beta-Si3N4 (space group P63/m), Mg on Si's site, charge 0, spin 1, about Cs symmetry, nucleus: Si with 4 N at 1.72 to 1.74 Å, 1.74 Å from the atom with the most spin by HSE06 → net spin on the atom (in its Voronoi cell) 0.001 electrons, net s spin on the atom (in its PAW sphere) -0.003 electrons, net p spin on the atom (in its PAW sphere) -0.007 electrons, net d spin on the atom (in its PAW sphere) 0.006 electrons
diamond cubic Si (space group Fd-3m), interstitial Sc, charge +2, spin 1/2, about C3v symmetry, nucleus: Si with 4 Si at 2.35 to 2.47 Å and 1 Sc at 2.77 Å, 2.77 Å from the atom with the most spin, mean of 3 alike by PBEsol on HSE06 geometries → net spin on the atom (in its Voronoi cell) 0.024 electrons
4H-SiC, oxygen interstitial adjacent to a fluorine interstitial, 4H polytype, charge 0, spin 1/2, about Cs symmetry, nucleus: Si with 4 C at 1.88 to 1.91 Å, 4.6 Å from the atom with the most spin by HSE06 (remark: this charge is never the stable one) → net spin on the atom (in its Voronoi cell) 0.024 electrons, net s spin on the atom (in its PAW sphere) 0.003 electrons, net p spin on the atom (in its PAW sphere) 0.013 electrons, net d spin on the atom (in its PAW sphere) 0.002 electrons
monoclinic HfO2 (space group P21/c), Al on Hf's site next to N on O's site, charge +1, spin 1/2, on the O site with 3 Hf at a mean 2.08 Å, about C1 symmetry, nucleus: Hf with 7 O at 2.03 to 2.27 Å, 4.38 Å from the atom with the most spin by DD-PBE0 on HSE06 geometries (remark: this charge is never the stable one) → net spin on the atom (in its Voronoi cell) 0.002 electrons
α-quartz SiO2 (space group P3221), vacancy of O, charge +1, spin 1/2, about C1 symmetry, nucleus: Si with 4 O at 1.58 to 1.82 Å, part of the defect, 4.45 Å from the atom with the most spin by r²SCAN on HSE06 geometries (remark: this charge is never the stable one) → net spin on the atom (in its Voronoi cell) 0.002 electrons
rutile TiO2 (space group P42/mnm), vacancy of O, charge 0, spin 1, about C1 symmetry, nucleus: O with 3 Ti at 1.87 to 2.00 Å, 4.04 Å from the atom with the most spin by r²SCAN on HSE06 geometries → net spin on the atom (in its Voronoi cell) 0.011 electrons